crystal & symmetry & case & method & remark & result \\
\hline
monoclinic zirconium dioxide & - & interstitial sulfur (S$_{\mathrm{i}}$) diffusion, path: the lowest for long-range travel within one plane, charge +2 & DFT-PBEsol & not checked against measurements & migration barrier E$_{m}$ 2.50 eV \\
titanium disilicide & Cmcm & aluminum diffusion by exchange with a vacancy, Si-site substitution plus Si vacancy, a < c < b cell convention & DFT-r2SCAN & not checked against measurements; activation energies built on it missed their lab check & energy barrier for migration parallel to [100] 0.85 eV; upper bound on E$_{m}$ for in-plane migration in (010) 0.86 eV; upper bound on the 3D migration barrier 2.01 eV; highest transition-state energy among the impurity hops, referenced to the ground-state impurity–vacancy complex 0.57 eV \\
diffusion of the pair of substitutional Fe and a vacancy on Ti sites along the Σ13 (510)[001] symmetric tilt grain boundary in rock-salt TiN & - & - & RPBE & not checked against measurements & migration activation energy E$_{a}$,m parallel to [001] 2.53 eV; migration activation energy E$_{a}$,m parallel to [1$\bar{5}$0] 3.38 eV; minimum migration barrier over directions, relative to the bulk value -0.25 eV; migration barrier in the easiest direction minus the bulk's, plus the segregation energy -1.18 eV \\
ditungsten carbide & P$\bar{3}$1m & interstitial chromium (Cr$_{\mathrm{i}}$) diffusion & DFT-r2SCAN & not checked against measurements & migration barrier within the (001) plane 1.15 eV; migration barrier in all three dimensions 1.70 eV; formation energy of the highest transition state for Cr migration, referenced to bulk Cr 5.48 eV \\
diffusion of the pair of substitutional Ti and a vacancy on Ru sites along the Σ3 (112)[1-10] symmetric tilt grain boundary in CsCl-type RuAl & - & - & RPBE & not checked against measurements; the defect's lowest form includes an antisite, and might come apart & migration activation energy E$_{a}$,m parallel to [1$\bar{1}$0] 2.61 eV; migration activation energy E$_{a}$,m parallel to [11$\bar{1}$] 3.47 eV \\
palladium silicide & P$\bar{6}$2m & hafnium diffusion by exchange with a vacancy, on the Pd sublattice, in a pair with one Pd vacancy & RPBE on r2SCAN geometries & not checked against measurements; activation energies built on it missed their lab check & migration barrier within the (001) plane 1.24 eV; upper bound on the 3D migration barrier 1.75 eV; highest transition-state energy among the impurity hops, referenced to the ground-state impurity–vacancy complex 1.24 eV \\
cubic scandia & Ia$\bar{3}$ & Va$_{\mathrm{O}}$-mediated F$_{\mathrm{O}}$ diffusion, path: the lowest for long-range travel, charge +1 & DFT-r2SCAN & not checked against measurements & migration barrier E$_{m}$ 2.11 eV \\
diffusion of the pair of substitutional S and a vacancy on Ni sites in bulk NiAl & - & - & RPBE & the same calculation in r2SCAN missed its lab check & migration activation energy 2.48 eV \\
wurtzite beryllium oxide & - & interstitial gallium (Ga$_{\mathrm{i}}$) diffusion, path: the lowest for long-range travel within one plane, charge +1 & DFT-r2SCAN & not checked against measurements & migration barrier E$_{m}$ 1.51 eV \\
tantalum disilicide & P6$_{2}$22 & calcium diffusion by exchange with a vacancy, on the Si sublattice, in a pair with one Si vacancy & RPBE on r2SCAN geometries & not checked against measurements; activation energies built on it missed their lab check & energy barrier for migration parallel to [001] 1.95 eV; upper bound on the 3D migration barrier 2.17 eV; highest transition-state energy among the impurity hops, referenced to the ground-state impurity–vacancy complex 1.78 eV \\
zirconium carbide & Fm$\bar{3}$m & interstitial tin (Sn$_{\mathrm{i}}$) diffusion & DFT-r2SCAN & not checked against measurements & migration barrier in all three dimensions 3.50 eV; formation energy of the highest transition state for Sn migration, referenced to bulk Sn 12.11 eV; energy of the true interstitial relative to the lowest-energy configuration, in which it occupies a host site 1.85 eV; direct interstitial hopping barrier (no intermediate substitutional configuration) 1.66 eV \\
W & Im-3m & Pd migration by the vacancy mechanism, path: the lowest for long-range travel, on W's site, paired with a vacancy of W & DFT-r2SCAN & - & migration barrier E$_{m}$ 1.90 eV \\
niobium disilicide & P6$_{2}$22 & interstitial nickel (Ni$_{\mathrm{i}}$) diffusion & optB86b-vdW on r2SCAN geometries & not checked against measurements & energy barrier for migration parallel to [100] 2.13 eV; migration barrier in all three dimensions 2.37 eV; formation energy of the highest transition state for Ni migration, referenced to bulk Ni 2.97 eV \\
zirconium & P6$_{3}$/mmc & antimony diffusion by exchange with a vacancy, on the Zr sublattice, in a pair with one Zr vacancy & DFT-r2SCAN & not checked against measurements & migration barrier within the (001) plane 1.07 eV; upper bound on the 3D migration barrier 1.39 eV; highest transition-state energy among the impurity hops, referenced to the ground-state impurity–vacancy complex 1.07 eV; vacancy–solute binding energy, positive for attraction 0.26 eV \\
AlSc & Pm$\bar{3}$m & gallium diffusion by exchange with a vacancy, starting from Ga_Sc + V_Sc, lowest-energy pair with Ga moved to the Al site & optB86b-vdW on r2SCAN geometries & not checked against measurements; the whole cell distorts, so it may depend on the cell's size; an upper bound; activation energies built on it missed their lab check & migration barrier in all three dimensions 1.30 eV; highest transition-state energy among the impurity hops, referenced to the ground-state impurity–vacancy complex 1.02 eV \\
trinickel silicide & Pm$\bar{3}$m & interstitial cobalt (Co$_{\mathrm{i}}$) diffusion & DFT-r2SCAN & not checked against measurements & migration barrier within the (010) plane 0.24 eV; migration barrier in all three dimensions 1.28 eV; formation energy of the highest transition state for Co migration, referenced to bulk Co 4.37 eV \\
Al$_{3}$Ru$_{2}$ & I4/mmm & yttrium diffusion by exchange with a vacancy, on the Ru sublattice, in a pair with one Ru vacancy & DFT-r2SCAN & not checked against measurements; an upper bound; activation energies built on it missed their lab check & migration barrier within the (001) plane 3.60 eV; upper bound on the 3D migration barrier 7.23 eV; highest transition-state energy among the impurity hops, referenced to the ground-state impurity–vacancy complex 3.57 eV \\
Ni2Si & Pnma & Nb migration by the interstitial mechanism, axes b < a < c & PBEsol on r2SCAN geometries & not checked against measurements; the whole cell distorts, so it may depend on the cell's size & energy barrier for migration parallel to [010] 1.61 eV; migration barrier in all three dimensions 2.26 eV; formation energy of the highest transition state for Nb migration, referenced to bulk Nb 5.49 eV \\
nickel disilicide & Fm$\bar{3}$m & rhodium diffusion by exchange with a vacancy, on the Si sublattice, in a pair with one Si vacancy & PBEsol on r2SCAN geometries & not checked against measurements; a lower, disordered structure isn't counted; an upper bound; activation energies built on it missed their lab check & migration barrier in all three dimensions 1.56 eV; highest transition-state energy among the impurity hops, referenced to the ground-state impurity–vacancy complex 0.53 eV \\
Re & P63/mmc & Au migration by the vacancy mechanism, on Re's site, paired with a vacancy of Re & RPBE on r2SCAN geometries & not checked against measurements & migration barrier within the (001) plane 1.79 eV; upper bound on the 3D migration barrier 2.01 eV; highest transition-state energy among the impurity hops, referenced to the ground-state impurity–vacancy complex 1.62 eV; vacancy–solute binding energy, positive for attraction 0.27 eV \\
tantalum diboride & P6/mmm & zirconium diffusion by exchange with a vacancy, on the Ta sublattice, in a pair with one Ta vacancy & DFT-r2SCAN & not checked against measurements; the ideal crystal is unstable in this method; activation energies built on it missed their lab check & migration barrier within the (001) plane 6.31 eV; upper bound on the 3D migration barrier 9.24 eV; highest transition-state energy among the impurity hops, referenced to the ground-state impurity–vacancy complex 6.31 eV \\
B1 zirconium nitride & - & Va$_{\mathrm{Zr}}$-mediated Pd$_{\mathrm{Zr}}$ diffusion, path: the lowest for long-range travel & DFT-PBEsol & not checked against measurements & migration barrier E$_{m}$ 2.89 eV \\
ZrB2 & P6/mmm & Sn migration by the vacancy mechanism, on Zr's site, paired with a vacancy of Zr & optB86b-vdW on r2SCAN geometries & not checked against measurements; activation energies built on it missed their lab check & migration barrier within the (001) plane 5.09 eV; upper bound on the 3D migration barrier 8.57 eV; highest transition-state energy among the impurity hops, referenced to the ground-state impurity–vacancy complex 0.74 eV \\
V2AlC & P63/mmc & Na migration by the interstitial mechanism & RPBE on r2SCAN geometries & not checked against measurements & migration barrier within the (001) plane 0.22 eV; upper bound on the 3D migration barrier 5.70 eV; formation energy of the highest transition state for Na migration, referenced to bulk Na 6.33 eV \\
diffusion of the pair of substitutional S and a vacancy on Ni sites along the (110) twin boundary in MnP-type NiSi & - & - & RPBE & not checked against measurements & migration activation energy E$_{a}$,m parallel to [001] 2.08 eV; migration activation energy E$_{a}$,m parallel to [1$\bar{1}$0] 2.08 eV; minimum migration barrier over directions, relative to the bulk value 0.24 eV; migration barrier in the easiest direction minus the bulk's, plus the segregation energy -0.58 eV \\
Ti2AlC & P63/mmc & Ni migration by the interstitial mechanism & RPBE on r2SCAN geometries & not checked against measurements & migration barrier within the (001) plane 0.63 eV; upper bound on the 3D migration barrier 5.64 eV; formation energy of the highest transition state for Ni migration, referenced to bulk Ni 0.63 eV \\
Ta & P42/mnm & Mn migration by the interstitial mechanism & RPBE on r2SCAN geometries & not checked against measurements; activation energies built on it missed their lab check & energy barrier for migration parallel to [001] 1.28 eV; migration barrier in all three dimensions 1.32 eV \\
dititanium nitride & P4$_{2}$/mnm & bismuth diffusion by exchange with a vacancy, on the Ti sublattice, in a pair with one Ti vacancy & PBEsol on r2SCAN geometries & not checked against measurements; activation energies built on it missed their lab check & energy barrier for migration parallel to [001] 3.04 eV; upper bound on the 3D migration barrier 3.56 eV; highest transition-state energy among the impurity hops, referenced to the ground-state impurity–vacancy complex 3.04 eV \\
molybdenum monocarbide & P$\bar{6}$m2 & beryllium diffusion by exchange with a vacancy, on the C sublattice, in a pair with one C vacancy & RPBE on r2SCAN geometries & not checked against measurements; activation energies built on it missed their lab check & migration barrier within the (001) plane 2.21 eV; upper bound on the 3D migration barrier 4.02 eV; highest transition-state energy among the impurity hops, referenced to the ground-state impurity–vacancy complex 0.82 eV \\
rhodium aluminide & Pm$\bar{3}$m & tantalum diffusion by exchange with a vacancy, on the Rh sublattice, in a pair with one Rh vacancy & RPBE on r2SCAN geometries & not checked against measurements; an upper bound; activation energies built on it missed their lab check & migration barrier in all three dimensions 3.24 eV; highest transition-state energy among the impurity hops, referenced to the ground-state impurity–vacancy complex 2.70 eV \\
titanium monosilicide & Pnma & interstitial indium (In$_{\mathrm{i}}$) diffusion, b < c < a & optB86b-vdW on r2SCAN geometries & not checked against measurements & energy barrier for migration parallel to [100] 2.05 eV; migration barrier in all three dimensions 2.62 eV; formation energy of the highest transition state for In migration, referenced to bulk In 7.75 eV; energy of the true interstitial relative to the lowest-energy configuration, in which it occupies a host site 1.75 eV; direct interstitial hopping barrier (no intermediate substitutional configuration) 0.88 eV \\
MoN & Pnma & Ir migration by the vacancy mechanism, on Mo's site, paired with a vacancy of Mo, axes b < c < a & DFT-r2SCAN & not checked against measurements; the perfect host can distort, which makes this less sure; activation energies built on it missed their lab check & energy barrier for migration parallel to [010] 2.75 eV; upper bound on the 3D migration barrier 2.96 eV; highest transition-state energy among the impurity hops, referenced to the ground-state impurity–vacancy complex 2.01 eV \\